Formula	Symmetry	Functional	Result
Br5Na2Pt	Cmcm, No. 63	r²SCAN+rVV10	CIE 1976 lightness 62; a* 2; b* 22; C* value in CIELAB color space 22
C17H15BrN2O3	P-1, No. 2	r²SCAN+rVV10	occupation n_2p per C atom 2.7; centroid of the occupied C 2p PDOS (E_VBM = 0) -4.80 eV; occupation n_1s per H atom 0.7; centroid of the occupied H 1s PDOS (E_VBM = 0) -5.45 eV; occupation n_2p per O atom 4.4; centroid of the occupied O 2p PDOS (E_VBM = 0) -3.67 eV
SbTeSe4	P2/m	r²SCAN+rVV10	bulk modulus 34 GPa
Sc3Cu4Zn2	C2/m	r2SCAN	average Bader charge of Sc 1.52 e; average Bader charge of Cu -0.89 e; average Bader charge of Zn -0.50 e
Ag3Au6Ge	P21/m, No. 11	r2SCAN	average Bader charge of Ag 0.25 e; average Bader charge of Au -0.19 e; average Bader charge of Ge 0.41 e
FeNi4	Immm	r2SCAN	local magnetic moment on Fe 3.03 μB
Ca2PtAu	Amm2	r2SCAN	C11 95.5 GPa; C12 48.2 GPa; C13 55.8 GPa; C22 76.6 GPa; C23 37.0 GPa; C33 111 GPa
MgSi	Pnma, No. 62	r2SCAN	PDOS(EF) of silicon 3p orbitals per eV per atom of Si 0.26